Computed values

[PBE] Ba₂ZnBiSb (#46), (100)-plane biaxial strain: +2.4%: hole mass (harmonic mean over directions) = 0.174 m_e, energy relative to the unstrained cell = 8.280 meV/atom, mean in-plane stress, positive in tension = 1.403 GPa
[LDA] α-PbF2 (Pnma), +3.6% biaxial strain in the (001) plane: hole mass (harmonic mean over directions) = 1.928 m_e
[PBEsol] LiGaMo2O8 (P-1), -3.6% biaxial strain in the (010) plane (remark: doubtful: two programs disagree under PBEsol): hole mass (harmonic mean over directions) = 5.064 m_e
[LDA] La₂ZrTiO₇ (#36) (remark: doubtful): hole mass (harmonic mean over directions) = 3.925 m_e
[r2SCAN] SnGeO₄ (#150), under 1 GPa pressure: hole mass (harmonic mean over directions) = 1.355 m_e
[r2SCAN] YScBN₃ (#44): hole mass (harmonic mean over directions) = 1.198 m_e
[RPBE] alpha-Si₃N₄: hole mass (harmonic mean over directions) = 1.387 m_e
[PBE] BiSbTe₃, two-dimensional (2D) nanosheet, +0.5% in-plane biaxial strain: hole mass (harmonic mean over directions) = 0.659 m_e
[rev-vdW-DF2] YSc2In2N5 (Immm), +1.6% biaxial strain in the (001) plane (remark: doubtful): hole mass (harmonic mean over directions) = 0.257 m_e
[PBE] Ti₃Si₃N₈ (#174): hole mass (harmonic mean over directions) = 1.774 m_e, shear modulus (Hill average) = 58.07 GPa, Young's modulus (Hill average) = 157.2 GPa, elastic constant C11 = 251.1 GPa, elastic constant C12 = 160.2 GPa
[GLLB-SC] K2AuAs (Cmcm), +2% biaxial strain in the (001) plane (remark: doubtful): hole mass (harmonic mean over directions) = 2.059 m_e
[r2SCAN] WMoS₄ (#187), (0001)-plane biaxial strain: -1.2%: hole mass (harmonic mean over directions) = 0.699 m_e
[PBEsol] MgZn₆O₇ (#12), uniaxially strained by +2.4% along [010], zero transverse strain (remark: doubtful): hole mass (harmonic mean over directions) = 1.039 m_e
[PBE] Y₃InGa₃AlN₈ (#6), under uniaxial strain of +1% in the [001] direction: hole mass (harmonic mean over directions) = 2.297 m_e, energy relative to the unstrained cell = 0.534 meV/atom, uniaxial stress, positive in tension = 1.242 GPa
[r2SCAN] ReMoS₄, two-dimensional (2D) nanosheet: hole mass (harmonic mean over directions) = 1.030 m_e
[LDA] Pb₃HfZr₂O₉ (#65) (remark: doubtful): hole mass (harmonic mean over directions) = 0.488 m_e
[PBEsol] SnPbO₃ (#38), (001)-plane biaxial strain: -2.4%: hole mass (harmonic mean over directions) = 0.783 m_e, energy relative to the unstrained cell = 14.97 meV/atom, mean in-plane stress, positive in tension = -7.225 GPa
[WC] WMoO₆ (#4): hole mass (harmonic mean over directions) = 1.652 m_e
[WC] LaLuAl₂O₆ (#121): hole mass (harmonic mean over directions) = 1.069 m_e
[LDA+U] KLaSn₂O₆ (#225) (remark: doubtful): hole mass (harmonic mean over directions) = 1.066 m_e
[r²SCAN+D3(BJ)] beta-BiI (#12), uniaxially strained by +1.5% along [100], zero transverse strain: hole mass (harmonic mean over directions) = 0.730 m_e
[r²SCAN+D4] Bi3SbSe3Te3 (R3m): hole mass (harmonic mean over directions) = 0.440 m_e
[MS2] Al₅GaN₆ (#123) (remark: doubtful): hole mass (harmonic mean over directions) = 0.573 m_e
[r2SCAN] HfGe2TiO8 (C2/m), +2% biaxial strain in the (010) plane, other dimensions held: hole mass (harmonic mean over directions) = 1.858 m_e, energy relative to the unstrained cell = 11.69 meV/atom, mean in-plane stress, positive in tension = 8.967 GPa
[LDA] geikielite (MgTiO3) (R-3), at 2.5 GPa (remark: doubtful): hole mass (harmonic mean over directions) = 2.113 m_e
[PBE] Ge₃Si₃N₈ (#146), (0001)-plane biaxial strain: -3% (remark: doubtful): hole mass (harmonic mean over directions) = 1.284 m_e
[PBEsol] tetragonal SrBi₂Ta₂O₉: hole mass (harmonic mean over directions) = 1.520 m_e
[vdW-DF] ScBN₂ (#156), lattice parameters set to InBN₂ values: hole mass (harmonic mean over directions) = 1.186 m_e
[vdW-DF] YScIn₂N₄ (#69), under uniaxial strain of +1.5% in the [010] direction: hole mass (harmonic mean over directions) = 0.514 m_e, energy relative to the unstrained cell = 1.602 meV/atom, uniaxial stress, positive in tension = 2.361 GPa
[PBEsol] Ga₅AlP₃As₃ (#25), under uniaxial strain of +2% in the [001] direction: hole mass (harmonic mean over directions) = 0.164 m_e, energy relative to the unstrained cell = 2.242 meV/atom, uniaxial stress, positive in tension = 1.780 GPa
[PBEsol] wurtzite CdS (P63mc), +6.75% shear strain between [0001] and [1-100]: hole mass (harmonic mean over directions) = 0.319 m_e, energy relative to the unstrained cell = 5.269 meV/atom, shear stress = 1.013 GPa; vs expt.: unstrained CdS (wurtzite, P63mc): hole mass 0.8 m_e
[PBEsol] BaSrZr2O6 (Amm2) (remark: doubtful): hole mass (harmonic mean over directions) = 1.252 m_e